Simulation summary

tantalum vanadium carbide Ta2VC3 [P-3m1], neutral hydrogen in an interstitial position, vs. pure elements, 24 atoms/cell / SevenNet-l3i5 (machine-learned potential) / E_form 1.13 eV
antimony tribromide (SbBr3) [R-3], 2D sheet, 1L / r²SCAN+D3(BJ) / ionization energy 7.14 eV